Simulation summary

Crystal & Case & Theory & Remark & Result \\
\hline
amorphous Si₃N₄ with F and NH surface densities of 4.3 and 4.3 nm⁻², respectively & etch step H(g) → H (on the site's neighbour N), with none of the surface's bonds parted (the first reaction of H• near the Si-N back bond (to *NH) of (*N)2(*NH)SiF), near the site: one N that starts bonded to H at 1.01, Si at 1.69 and Si at 1.71 Å, 1.16 nm² cell & r2SCAN+rVV10 & its edge-sharing tetrahedra may be unusually reactive; one patch of a glass that a learned potential made; one site of one small amorphous model; the surface is metastable, as it has a lower form & change in the cell's outward dipole (with the products adsorbed, from the surface before the step) 0.06 e Å \\
chlorinated α-Al₂O₃(0001) with 5.1 terminal Cl and 5.1 bridging OH per nm² & reaction O-H* + HfCl4 → O-HfCl3* + HCl (first ligand exchange), 1.37 nm² supercell & r2SCAN+rVV10 & - & change in the cell's outward dipole (after the step, with any gaseous product gone, from the surface before the step) 0.09 e Å \\
Si(100)-(2×1), with one H on each dimer atom & etch step (*Si)2(*SiH)SiF + HF(g) + H2O(g) → (*Si)(*SiH)SiF2 + *SiH + H2O(g) (HF breaking the Si-Si back bond, with H2O as the proton's relay; doped with P; P in place of a subsurface Si, two bonds from the site), 1.18 nm² cell & r2SCAN+rVV10 & - & change in the cell's outward dipole (at the transition state, from the surface before the step) 0.09 e Å; Hirshfeld charge of the reacting F atom (at the transition state) -0.19 e; Hirshfeld charge of the reacting O atom (at the transition state) -0.12 e \\
hydrogen-terminated germanium (111) with one Ge-H bond per top-layer atom & etch step (*Ge)GeH2F → *GeH + GeHF(g) (GeHF leaving), 1.25 nm² surface cell & r2SCAN+rVV10 & - & change in the cell's outward dipole (at the transition state, from the surface before the step) -0.16 e Å; Hirshfeld charge of the reacting H atom (at the transition state) -0.07 e; change in the cell's outward dipole (after the step, with any gaseous product gone, from the surface before the step) 0.09 e Å \\
α-cristobalite SiO₂(101) slab terminated by 4.9 single Si–OH groups per nm² of surface & etch step (*O)3SiF + HF(g) + H2O(g) → (*O)2SiF2 + *OH + H2O(g) (HF breaking the Si-O back bond, with H2O as the proton's relay; biaxially strained by -4%), 1.50 nm² surface cell & r2SCAN+rVV10 & - & change in the cell's outward dipole (after the step, with any gaseous product gone, from the surface before the step) -0.12 e Å \\